Calculated properties

With HSE06 (relaxed in HSE06), we obtain for fluorine incorporated in place of oxygen in an amorphous oxide of In, Ga and Zn in the atomic ratio 3:1:2 (at the position of a host O atom formerly bound to In (2.03 Å), In (2.05 Å) and In (2.08 Å)) (remark: a learned potential made the glass; not checked against measurements; one site in one model) a reaction energy ΔE for V_O (charge 0) + ½F2 → filled site (charge +1) with E_F at the conduction band minimum (negative if favourable) of -4.19 eV and a reaction energy ΔE for V_O (charge +2) + ½F2 → filled site (charge +1) with E_F at the conduction band minimum (negative if favourable) of -5.25 eV.